Computed values

Si in P63/mmc, Ti on Si's site at the I3 (T2) stacking fault on (0001), charge 0, relative to its site in the bulk / r2SCAN (VASP) (remark: not checked against measurements) / E_site at d = 1.2 Å from the fault center (hexagonal layer): 0.087 eV / relative energy of the site with local cubic stacking at a distance of 2.0 Å from the middle of the fault: 0.080 eV / relative energy of the site with local cubic stacking at a distance of 4.3 Å from the middle of the fault: 0.069 eV / E_site at d = 5.1 Å from the fault center (hexagonal layer): 0.080 eV / E_site at d = 13.8 Å from the fault center (hexagonal layer): 0.002 eV
gaseous ZnCl(OSiH3) / PBE0-D3(BJ) / d(Zn-Cl), centre to ligand: 2.059 Å / d(Zn-O), centre to ligand: 1.743 Å / q_IAO of the central Zn: 1.40 e / atoms-in-molecules (AIM) charge of the central Zn atom: 1.20 e
amorphous Al₂O₃ with a surface OH density of 7.2 nm⁻², surface O atom (bonded to 2 Al, and to C of the adsorbate; 1.9 Å below the adsorbate-free surface's top heavy atom) beside intact adsorbed CF2, coverage 0.90 per nm² / r2SCAN ΔSCF on r2SCAN+rVV10 geometries (remark: its lab check passed, but had no case like this; one small patch, and a learned potential made the glass; the surface is metastable, as it has a lower form; at best metastable, as a reacted form is lower; a bond of the surface opens) / O 1s core ionization energy (relative to the vacuum level of the surface with no adsorbate, calibrated using one experimental peak): 537.28 eV / ΔBE(O 1s) vs. the substrate peak: 1.25 eV / initial-state part of BE(O 1s) − BE(substrate O 1s): 0.76 eV / relaxation contribution to the O 1s chemical shift with respect to the substrate peak: 0.49 eV
CH₃C(O)CCCH₂* → CH₃CCCCH₂* + O* on Ru/Si-terminated RuSi(110) with the CsCl structure / rev-vdW-DF2 / C-O bond length in the transition state (breaking bond): 2.06 Å / ν_imag of the transition state (magnitude, slab frozen): 315 1/cm / total net Bader charge of the adsorbed species in the TS geometry: -2.07 e / zero-point energy correction to the forward activation energy: -0.08 eV
rutile stannic oxide in P4₂/mnm, No. 136, Ti replacing Sn (TiSn), neutral, 1e20 defects/cm³, averaged over directions / r2SCAN + T-matrix and Boltzmann transport (remark: this method missed its lab check) / phonon thermal conductivity at room temperature with mean free paths limited to 20 nm by boundary scattering: 11.2 W/m-K / phonon thermal conductivity at room temperature with mean free paths limited to 100 nm by boundary scattering: 21.4 W/m-K / phonon thermal conductivity at room temperature with mean free paths limited to 1000 nm by boundary scattering: 33.7 W/m-K
gas-phase PH₃⁺ formation via e⁻ + Mo(CO)₂(PH₃) → Mo(CO)₂ + PH₃⁺ + 2e⁻ / r2SCAN-D4//ωB97X-D3(BJ) (remark: not checked against measurements; a ground state's spin is unsure) / minimum energy thermochemically required for the reaction at 0 K: 11.60 eV
the reaction TaCp(CO)4(g) + 3/2 [Al(N(CH3)2)3]2(g) → Al3Ta(s) + CpH(g) + 9 CH3NCH2(g) + 4 CO(g) + 4 H2(g) / r2SCAN+rVV10//rev-vdW-DF2 (remark: this method missed its lab check, putting depositions too far uphill) / electronic contribution to the reaction energy: 20.18 eV / reaction free energy at 200 °C with each gas at 1 bar: 6.90 eV / reaction free energy at 300 °C with each gas at 1 bar: 4.52 eV / reaction free energy at 400 °C with each gas at 1 bar: 2.15 eV
Pca2_1 ZrO₂ (001) slab in vacuum (6 cation layers), polar axis c, with 2 NH3 taken up on each face per 27 Å² cell, faces named by its polarization as cut / r2SCAN+rVV10 (remark: not checked against measurements; the film left that phase as it relaxed, and what it became depends on the search; rough) / E(triplet) − E(singlet): 4.2 eV